At the r²SCAN+rVV10 level, the reaction N-Zr(NEtMe)3* + N2H4 → N-Zr(NEtMe)2(NHNH2)* + HNEtMe (co-reactant's ligand exchange; following N-H* + Zr(NEtMe)4 → N-Zr(NEtMe)3* + HNEtMe; the grafted Zr is bonded to one NH and one NH2 of the surface) on (0001) surface of β-Si3N4 covered with NH2 (6.0 nm⁻²) and NH (6.0 nm⁻²) (1.50 nm² supercell) (remark: this method missed its lab check on barriers) shows an activation energy from the adsorbed state of 1.21 eV, an E(TS) − E(separated reactants) of 0.35 eV and a reverse barrier from the adsorbed products of 0.24 eV.
According to ωB97M-V//r²SCAN+rVV10, the reaction O-Ni(acac)* + H2O → O-Ni(OH)* + Hacac (co-reactant's ligand exchange; following O-H* + Ni(acac)2 → O-Ni(acac)* + Hacac; the grafted Ni is bonded to one O and one OH of the surface) on hydroxylated α-cristobalite SiO2(101) with 4.9 single silanols per nm² (1.63 nm² surface cell) (remark: r2SCAN+rVV10 missed its lab check on barriers; the saddle may be that of another motion) has an activation energy from the adsorbed state of 1.79 eV, an apparent barrier referenced to separated reactants of 0.92 eV, a reverse barrier from the adsorbed products of 0.25 eV and a ΔE‡_overall, largest rise from any state to a subsequent one, desorption step included of 2.53 eV.
According to HSE06-D3(BJ)//r²SCAN+rVV10, the reaction S-H* + InMe3 → S-InMe2* + CH4 (first ligand exchange) on SH/H-terminated Ge(100)-(2×1), one of each per dimer, with all SH groups on the same side of the dimer row (1.28 nm² surface cell) (remark: r2SCAN+rVV10 missed its lab check on barriers) has an activation energy from the adsorbed state of 0.67 eV, an apparent barrier referenced to separated reactants of -0.14 eV, a reverse barrier from the adsorbed products of 2.25 eV and a ΔE‡_overall, largest rise from any state to a subsequent one, desorption step included of 0.67 eV.